{"compound": "P-doped Σ3(110) twist grain boundary in bcc molybdenum", "system": "lowest-energy site, one solute atom per 0.84 nm²", "method": "r2SCAN meta-GGA", "shortest P-Mo distance from the solute [Å]": 2.57, "Bader charge of the P solute [e]": -1.06, "Voronoi volume of the P solute [Å³]": 15.2}